Calculated properties

| Formula | Space group | System | Functional | Remark | Result |
|---|---|---|---|---|---|
| gaseous ZrCl(NEtMe) | - | name: chloro(ethylmethylamido)zirconium | ωB97M-V//ωB97X-D3(BJ) | not checked against measurements; a ground state's spin is unsure | first adiabatic ionization energy (cation relaxes to a rearranged structure) 5.79 eV |
| elementary step Mo(CH3)F5* + * → MoF5* + CH3* on Mo(321) | - | - | rev-vdW-DF2 | this method missed its lab check; further bonds break past the saddle | intrinsic activation energy of the surface step, from the adsorbed reactant 0.00 eV |
| Si(110) with a monolayer of H (one on each outermost Si atom) | - | etch step (*Si)(*SiH)2SiH + HBr(g) → (*Si)(*SiH)SiHBr + *SiH2 (HBr breaking the Si-Si chain bond), 1.25 nm² surface cell | HSE06-D3(BJ)//r²SCAN+rVV10 with a ωB97M-V cluster correction | not checked against measurements | adsorption energy ΔE_ads of the unreacted species (more negative = more strongly bound) -0.15 eV; product energy minus the sum of the isolated reactant energies -0.05 eV |
| loss of NH2⁺ from gaseous CoCl(NH2)⁺ to leave neutral CoCl | - | - | ωB97M-V//ωB97X-D3(BJ) | not checked against measurements; unsure, as CCSD(T) disagrees; a ground state's spin is unsure | dissociation energy at 0 K 5.12 eV |
| one Ar atom on free-standing pristine monolayer h-BN | - | - | RPBE-D3(0) on r²SCAN+rVV10 geometries | r2SCAN+rVV10 missed its lab check on the few such cases measured; bonds of the sheet break open; partly strain, at r2SCAN+rVV10's lattice constant | transition-state energy ETS for crossing the membrane, relative to the free gas 12.70 eV; translocation barrier measured from the physisorption minimum 12.78 eV |
| reaction Ru(CH2CHCHCH2)(CO)3(g) + 2 H2(g) → Ru(s) + 3/2 C2H4(g) + 3 CO(g) + CH4(g) | - | - | r²SCAN+rVV10//rev-vdW-DF2 | this method missed its lab check, putting depositions too far uphill | ΔEel for the reaction 1.60 eV; Gibbs free energy of reaction at 200 °C and 1 bar partial pressure of each gas -0.26 eV; Gibbs free energy of reaction at 300 °C and 1 bar partial pressure of each gas -0.66 eV; Gibbs free energy of reaction at 400 °C and 1 bar partial pressure of each gas -1.05 eV |
| CH3C(CH2)CH3 adsorbate on the Si termination of hexagonal MoSi2(10-11) | - | - | rev-vdW-DF2 | this method missed its lab check | adsorption energy (negative values indicate binding) -1.33 eV; reaction energy of formation from gaseous CH4 and gaseous H2 1.97 eV |
| gaseous Ag(dmae) | - | name: (2-dimethylaminoethoxo)silver | ωB97X-D3(BJ) | - | q_Hirshfeld(Ag) 0.37 e; Hirshfeld charge on the 2-dimethylaminoethoxo ligand -0.37 e |
| cation–anion co-doped tetragonal ZrO2 (P42/nmc) with Gd on 6.25% of cation sites and F on 3.12% of anion sites | - | fully relaxed, single Zr30Gd2O62F2 SQS | r²SCAN+rVV10 | - | mean Bader charge on Gd atoms 2.23 e; mean Bader charge on Zr atoms 2.70 e; mean Bader charge on O atoms -1.35 e; mean Bader charge on F atoms -0.81 e |
| amorphous Al2O3 surface with an OH density of 7.2 nm⁻² | - | reaction O-H* + HfCl4 → O-HfCl3* + HCl at a full inhibitor layer of acetylacetone (enol) (bound by Hacac + OH* → C5H7O2* + H2O; 3.6 per nm²), 1.11 nm² supercell | r²SCAN+rVV10 | one patch of a glass that a learned potential made; the slab has a lower form | d(H–Cl) of the reacting pair at the TS 1.32 Å; d(Hf–O) of the reacting pair at the TS 2.09 Å; d(O–H) of the reacting pair at the TS 1.79 Å; d(Hf–Cl) of the reacting pair at the TS 2.99 Å |
| H-terminated 4H-SiC(0001) (one H per surface Si atom) | - | reaction Si-H* + Ru(EtCp)2 → Si-Ru(EtCp)* + EtCpH (Ru(EtCp)2 = bis(ethylcyclopentadienyl)ruthenium), 0.98 nm² supercell | optB88-vdW//r²SCAN+rVV10 | r2SCAN+rVV10 missed its lab check on barriers; a lower path may exist; crowded by its periodic images; on the hexagonally stacked one of this polytype's two terraces; the saddle covers only part of the step; the saddle may be that of another motion | transition-state energy relative to the adsorbed state 3.22 eV |
| aqueous [Cu(HO2)3(H2O)]⁻ | - | square planar, doublet, ligand bound by 3 O, protonated at O ×3; ligand, in any protonation state: peroxide | ωB97M-V/SMD//B3LYP-D4 with no outer waters | - | lowest Wiberg bond order from Cu to the ligand's O 0.26; highest Wiberg bond order from Cu to the ligand's O 0.30; Cu–OH2 Wiberg bond index 0.15 |
| hydrolysis of the Si–H bond of Si(OH)F2-H in water | - | 3 additional explicit water molecules, pure water, associative mechanism | LC-ωPBE-D3(BJ)/SMD//B3LYP-D4 | this method missed its lab check | overall free-energy barrier ΔG‡ (25 °C, largest climb from the reactants or any earlier minimum) 75.6 kJ mol⁻¹; log10 of the pseudo-first-order Eyring rate constant per bond in s⁻¹ at 25 °C in pure water -0.5 |
| amorphous InGaO_x (In/Ga = 1/1) | - | Ga atom (bonded to 5 O at 1.88 to 2.13 Å), quenched structure 1, no defects | HSE06 on r²SCAN geometries | such values missed their lab check; a learned potential made the glass | ⁷¹Ga QCC (C_Q) 13.0 MHz |
| beta-ZrSi | - | at the r2SCAN equilibrium geometry, lattice constants ordered c < a < b | r²SCAN with spin–orbit coupling | - | areal ballistic conductance for transport normal to the (111) plane 0.307 ×10¹⁵ S/m² |
| SiOCH model surface of methylated a-SiO2 (2.8 Si-CH3/nm², 1.4 OH/nm²) | - | MoOCl4 adsorbed, 1.45 nm² supercell, gas pressure 10 Pa | transition-state theory on optB88-vdW//r²SCAN+rVV10 | not checked against measurements; one patch of a glass that a learned potential made; the slab may have a lower form | log10 θ_mol,eq (fractional, non-reactive) at 250 °C -6.0 |
| intermediate complex in the ligand exchange HfCl4 + AlI3 → HfCl3I + AlClI2 in the gas phase | - | singlet, with both the reactant and the product bonds | ωB97X-D3(BJ) | - | entropy relative to the separated reactants at 298 K and 1 bar -159.0 J/(mol K); Hirshfeld group charge Q of the atoms originating from the first reactant -0.02 e |
| otherwise clean Si(001)-2×1 in which the first atom's dimer partner is one Sb atom | - | reaction Cl* + H* → HCl(g) (recombinative desorption) at neighbouring atoms of two dimers in one row (Si-Cl and Si-H), 2.36 nm² surface cell | HSE06-D3(BJ)//r²SCAN+rVV10 | not checked against measurements | reaction energy ΔEr to the isolated products 2.94 eV; surface reaction energy excluding product desorption 2.63 eV; energy cost of desorbing the gaseous product from the surface 0.31 eV |
| bare anatase TiO2(101) | - | ordered monolayer of the amine C6H7N (R-NH2 → RNH2*, R = phenyl), 5.17 molecules per nm², 2 per cell | BEEF-vdW on rev-vdW-DF2 geometries | not checked against measurements | SAM formation energy per molecule vs the unfunctionalized surface and gas-phase precursor (negative if exothermic) -0.48 eV |
| clean (100) surface of TiN | - | reaction MoOF4 → MoOF3* + F*, 1.16 nm² supercell, gas pressure 10 Pa | transition-state theory on optB88-vdW//r²SCAN+rVV10 | r2SCAN+rVV10 missed its lab check on sticking probabilities | Ea(from adsorbed state, 250 °C) in the Arrhenius rate law 0.93 eV; log10 k_fwd (k_fwd in s⁻¹, adsorbed reactant) at 250 °C 3.6; base-10 logarithm of the reverse rate coefficient in s⁻¹ at 250 °C 0.2; log10 of forward reaction events per site per second at 250 °C, disregarding the reverse reaction 3.5 |
| hydroxylated (-111) surface of monoclinic ZrO2, bearing 4.5 bridging OH groups per square nanometre | - | reaction OH* + aniline → NHPh* + H2O (surface group's replacement), 1.33 nm² surface cell | RPBE//r²SCAN+rVV10 | not checked against measurements; the product isn't quite the equation's | E(separated products) − E(separated reactants) 0.86 eV; energy of reaction from isolated reactants to adsorbed products, before any product desorbs 0.28 eV; energy cost of desorbing the gaseous product from the surface 0.58 eV |
| gaseous GaMeBr2 | - | name: dibromo(methyl)gallium | ωB97M-V//ωB97X-D3(BJ) | - | Br(4p) character of the hole left by vertical ionisation 92 %; C(2p) character of the hole left by vertical ionisation 6 %; RMS radius of the vertically ionized orbital 2.0 Å |
| free pair of neutral rubidium and tin atoms | - | minimum-energy electronic state among those found | scalar-relativistic r²SCAN | - | highest occupied orbital eigenvalue εH at 2.2 Å -2.66 eV; highest occupied orbital eigenvalue εH at 2.4 Å -3.00 eV; highest occupied orbital eigenvalue εH at 2.6 Å -3.16 eV; highest occupied orbital eigenvalue εH at 2.8 Å -3.29 eV |
| gaseous Hf(iBu)(OMe)3 | - | - | PBE0-D3(BJ) | - | dipole moment 1.66 D; E_HOMO -6.62 eV; theoretical energy difference between the LUMO and the HOMO 6.31 eV; zero-point vibrational energy (ZPVE) 641.3 kJ mol⁻¹; entropy at 298 K and standard pressure 591 J/(mol K); harmonic wavenumber of the strongest infrared band 1224 cm-1 |
| methylated silica glass (SiCOH) with three Si atoms for every two methyl groups (simulation cell Si27C18O45H54) | - | reaction Si-O + CH3OH → Si-OCH3 + H-O of one molecule with one Si-O bond, one typical bond, r = 1.62 Å, θ(Si–O–Si) = 150°, nearest neighbors of attacked Si: 3 O and 1 C, of leaving O: 2 Si | rev-vdW-DF2 on r²SCAN+rVV10 geometries | barely checked against measurements; the glass is a bond-switching model; probably about 0.2 eV too low, to judge by coupled cluster on molecules | TS energy (relative to the isolated molecule and bare glass) 1.28 eV; activation energy relative to the molecule's lowest-energy state next to the bond 1.63 eV |
| cubic RuAl | No. 221 | interstitial O-O pair, CsCl type structure, 108-site supercell, 3.73 Å apart, sharing no host neighbours, each O beside 2 Al and 3 Ru | RPBE on rescaled r²SCAN geometries | not checked against measurements; the interaction reaches far, so further shells and periodic images may matter | pair binding energy (positive when binding is favorable) -0.213 eV |
| a free-standing (001) film of 6 cation layers cut from polar orthorhombic (Pca21) ZrO2 | - | polar axis c, 1×2 cell, with 2 × (OH⁻ added on the positive face and H⁺ added on the negative face), doped with 1 Ti for Zr per 53 Å² cell, dopants in the middle layers | r²SCAN+rVV10 | not checked against measurements | energy to dissolve rutile TiO2 in the host and precipitate monoclinic ZrO2 0.282 eV per Ti |
| cubic CaF2 | No. 225 | Na replacing Ca (Na_Ca), chemical potentials referenced to the elemental phases | r²SCAN with HSE06 band edges | not checked against measurements | formation energy (EF = Eg/2) 4.23 eV; thermodynamically stable charge state at EF = E_VBM + Eg/2 -1 e |
| atomic oxygen adsorbed on iridium (111) | - | - | optB88-vdW//rev-vdW-DF2 | the same calculation in rev-vdW-DF2 missed its lab check | reaction energy of formation from gaseous H2O and gaseous H2 0.40 eV |
| tetragonal WSi2 | No. 139 | Co replacing W (Co_W) | RPBE + defect scattering theory | not checked against measurements; only the initial slope, as a whole at.% may add far less; may not be converged with the cell's size; it's magnetic in only some functionals | orientationally averaged specific residual resistivity (dilute limit) 89.2 μΩ cm per at.% |
| chlorinated monoclinic HfO2(-111), with 2.3 terminal Cl and 6.9 bridging Cl per nm² | - | one impact of a neutral 25 eV Ar atom, incident along the normal, aimed at a point 0.1 Å from the highest Hf atom, on a line that passes 0.10 Å from Hf at the top and 1.27 Å from O 1.5 Å below the top, slab at 0 K | r²SCAN molecular dynamics | not checked against measurements; one trajectory, not a mean | Ar kinetic energy after reflection 9.22 eV; retained energy fraction of reflected Ar 36.9 %; Ar reflection angle (from the surface normal) 14 deg; angular deflection of the scattered argon from its initial direction 166 deg |
| gas-phase dissociative electron attachment e⁻ + InH2Me → InH2⁻ + CH3 | - | - | PBE0-D3(BJ)//ωB97X-D3(BJ) | not checked against measurements | thermodynamic energy threshold E_thr at 0 K 1.31 eV |